At the LAK on r2SCAN geometries level, an O atom (bonded to 2 In and 2 Zn; 2.72 Å from the defect) at interstitial H (charge -1; as H on metal; nearest metals Zn at 1.6 Å, Zn at 1.7 Å, Zn at 2.9 Å, Zn at 3.1 Å and In at 3.3 Å) in amorphous InGaZnO4 of low density (5.53 g/cm³) (remark: such values missed their lab check; a learned potential made the glass; usually not the lowest form at this charge) shows a ¹⁷O NMR quadrupolar coupling parameter C_Q of -2.21 MHz.